Simulation summary

GeSiV2 [Pmmm] by DFT (PBEsol) => mean atomic volume 13 A^3/atom
AuPd [R-3m], +0.75% biaxial strain in the (0001) plane by revPBE => mean atomic volume 17 A^3/atom
spinel MgGa2O4 [Fd-3m] by DFT (PBEsol) => CBM effective mass 0.28 m₀
CrFe4 [C2/m] by DFT (PBEsol) => mean atomic volume 11 A^3/atom